| Compound | Space group | Case | Method | Remark | Result |
|---|---|---|---|---|---|
| tetragonal La2AsSe | P4/mmm | point defect Va_As×, 32-atom cell, chemical potentials of the pure elements | r2SCAN | - | defect formation energy 4.28 eV |
| cubic LuCu6O8 | Fm-3m | - | r2SCAN | - | lattice constant a 9.174 Å |
| Co7Al | Fm-3m | neutral B interstitial, 32-atom cell | r2SCAN | - | largest shift of a host atom 0.274 Å |
| tetragonal MnGaGe | P4/nmm | point defect Pb_Ga, substitution level 1/8 | BEEF-vdW | doubtful: it includes the strain energy of another functional's geometry | substitution energy 1.72 eV |
| Sc2S3 | R-3c | (10-10) surface, 5.5 Å film | PET-MAD-S 1.6+D3(BJ) (machine-learned potential) | - | surface energy 1.10 J/m2 |
| monoclinic CsRbAg6Se4 | Cm | - | MS-B86bl | doubtful: it includes the strain energy of another functional's geometry | energy of formation -0.40 eV/atom |
| tetragonal MgScHfFe | P4mm | - | PBEsol | - | volume 18.8 Å³/atom |
| Li4Cd2Si2SeS5Te2 | P1 | - | HSE12 | doubtful: it includes the strain energy of another functional's geometry | energy of mixing from Li2CdSiSe3Te and Li2CdSiS3Te in the Cm structure -0.342 meV/atom |
| tetragonal Ta2Pd9Te | P4/mmm | point defect Nb_Ta, substitution level 1/4 | r2SCAN | - | density of states within about 0.4 eV of the Fermi level 0.458 states/eV per atom |
| SnGe3 | Imm2 | (010) surface, 6.8 Å film, hydrogen-capped | PBEsol | - | computed band gap 0.00 eV |
| monoclinic Ba3Sr3Ir3Al2Ga | Cm | - | PET-OMat-S (machine-learned potential) | - | energy of formation -0.43 eV/atom |
| trigonal TaMo5 (10-10) surface | P-3m1 | 3.9 Å thick film | r²SCAN+D3(BJ)-ATM+SOC | - | density of states within about 0.2 eV of the Fermi level 1.023 states/eV per atom |
| rhombohedral Sc7Cl12 | R-3 | - | HSE06 | - | density of states within about 0.4 eV of the Fermi level 0.499 states/eV per atom |
| MgAlGaTe4 | C2 | - | PBEsol | - | volume 31.7 Å³/atom |
| tetragonal CaPdAl6 | P4/mmm | point defect Cu_Pd, substitution level 1/4 | MACE-MPA-0 (machine-learned potential) | - | substitution energy 1.47 eV |
| tetragonal Sr4PbS5 | I4/mmm | - | optB86b-vdW | - | hole mass (harmonic mean over directions) 0.251 m_e |
| cubic TiTaFeCo (110) surface | F-43m | 8.4 Å thick film | r²SCAN+rVV10 | doubtful | work function 4.45 eV |
| monoclinic aluminum niobate | - | point defect Rh_Nb, substitution level 1/6 | vdW-DF-cx | - | net spin moment of the cell 2 μB; largest spin moment on one atom 0.904 μB |
| Ca3Au9Sn2 | C2/m | Zr substituting for Ca (18-fold site), 1 in 6 | HSE06 | - | density of states within about 0.4 eV of the Fermi level 0.356 states/eV per atom |
| Sc2Zr2N3 | - | (001)-oriented slab, ≈11-Å-thick layer with the outermost Zr substituted by Hf, indices in the ordered crystal's lattice basis | LDA | - | work function 3.82 eV |
| orthorhombic Ni2PO5 | Fddd | point defect Ni_P×, supercell size: 32 atoms | PBEsol | - | density of states within about 0.4 eV of the Fermi level 0.419 states/eV per atom; spin polarisation near the Fermi level -1.86 %; net spin moment of the cell 0.779 μB; largest spin moment on one atom 1.000 μB |
| strontium nitride fluoride (Sr2NF) | - | (001)-oriented slab, ≈13 Å thick, F → Cl substitution at the outermost F sites | PBEsol | - | mean distance to the nearest neighbour 2.555 Å; height between the outermost atoms 12.07 Å; distance from a replaced site to the nearest atom of the rest of the film 2.919 Å |
| TaPt8 | I4/mmm | - | PET-MAD-S 1.6 (machine-learned potential) | - | energy of formation -0.44 eV/atom |
| rhombohedral In2Ga2S3Se | R3m | point defect Va_In× (site 2 of 2), 32-atom cell, chemical potentials of the pure elements | rVV10 | - | defect formation energy 2.62 eV |